Simulation summary

When trigonal NiRh<sub>2</sub>Pd<sub>2</sub> [P-3m1, No. 164] is calculated with r²SCAN, the magnetization M is 0.68 μB per atom.
We ran r²SCAN on tetragonal MnFe<sub>7</sub> [I4/mmm, No. 139] and found that its magnetization M is 2.79 μB per atom.
When hexagonal Eu<sub>2</sub>PtSi<sub>3</sub> [P6/mmm, No. 191] is calculated with r²SCAN, the magnetization M is 1.15 μB per atom.
We ran r²SCAN on monoclinic Y<sub>8</sub>CuAg<sub>2</sub> [Cm, No. 8] and found that its magnetization M is 0.08 μB per atom.
We ran r²SCAN on tetragonal Zr<sub>5</sub>CoRu<sub>4</sub> [P4/mmm, No. 123] and found that its magnetization M is 0.13 μB per atom.
When orthorhombic Sc<sub>5</sub>Mg<sub>3</sub> [Cmmm, No. 65] is calculated with r²SCAN, the magnetization M is 0.00 μB per atom.
We ran r²SCAN on tetragonal Sc<sub>2</sub>V<sub>3</sub>Si<sub>4</sub> [P4<sub>1</sub>2<sub>1</sub>2, No. 92] and found that its magnetization M is 0.00 μB per atom.
We ran r²SCAN on Mn4Ge7 [P-4c2] and found that its magnetization M is 0.00 μB per atom.
We ran r²SCAN on monoclinic Sc<sub>4</sub>CuAl [Cm, No. 8] and found that its magnetization M is 0.33 μB per atom.
When tetragonal PaPSe [I4/mmm, No. 139] is calculated with r²SCAN, the magnetization M is 0.00 μB per atom.
We ran r²SCAN on monoclinic La<sub>6</sub>ScZn<sub>2</sub> [C2/m, No. 12] and found that its magnetization M is 0.04 μB per atom.
When hexagonal Zr<sub>3</sub>Ti<sub>2</sub>Au<sub>3</sub> [P6<sub>3</sub>/mcm, No. 193] is calculated with r²SCAN, the magnetization M is 0.22 μB per atom.